Simulation summary

Compound & Symmetry & System & Theory & Calculated bandgap [eV] \\
\hline
trigonal MgYAu$_{2}$Zn$_{2}$ & P$\bar{3}$m1, trigonal & - & AM05 & 0.00 \\
tetragonal BaZnGa$_{3}$ & I4mm, tetragonal & - & r²SCAN+SOC & 0.00 \\
tetragonal Zr$_{6}$Ti$_{4}$AgAu & I4/mmm, tetragonal & - & SCAN+rVV10 & 0.00 \\
monoclinic Mg$_{3}$CdO$_{2}$S$_{2}$ & C2, monoclinic & on the lattice of Mg3ZnO2S2 & DSH & 4.02 \\
monoclinic CsKH$_{2}$S$_{2}$ & Pm, monoclinic & +2% biaxial strain in the (100) plane, other dimensions held & DFT-HSE06 & 3.96 \\
monoclinic Ca$_{3}$Al$_{2}$As$_{4}$ & C2/c, monoclinic & - & DSH & 1.88 \\
monoclinic Ta$_{2}$W$_{2}$Cu & C2/m, monoclinic & - & DFT-HSE06 & 0.00 \\
rhombohedral Cs$_{2}$K$_{2}$ZnAs$_{2}$ & R$\bar{3}$m, rhombohedral & - & DD-r²SCANH & 1.95 \\
ordered SnS$_{0.5}$Se$_{0.5}$Te & P3m1 & +1% biaxial strain in the (0001) plane & r²SCAN+rVV10 & 0.00 \\
orthorhombic FeRu$_{3}$Ga$_{12}$ & Amm2, orthorhombic & +1.2% biaxial strain in the (001) plane & GW (G0W0 from r²SCAN) & 0.56 \\
monoclinic LaHf$_{2}$Cd$_{3}$In$_{6}$ & C2/m, monoclinic & - & DFT-r2SCAN & 0.00 \\
hexagonal Nb$_{4}$WC$_{2}$N$_{3}$ & P$\bar{6}$m2, hexagonal & - & mBEEF & 0.00 \\
orthorhombic HfNi & Cmcm, orthorhombic & on the lattice of HfPd & DFT-HSE06 & 0.00 \\
RbHS & Cmcm & at 3 GPa, started as Cmcm & DD-r²SCANH & 6.00 \\
tetragonal HfZr$_{2}$TiO$_{8}$ & I$\bar{4}$2m, tetragonal & - & HSEsol & 5.22 \\
orthorhombic AlBNP & Pmc2$_{1}$, orthorhombic & +3% biaxial strain in the (100) plane & DFT-PBEsol & 0.43 \\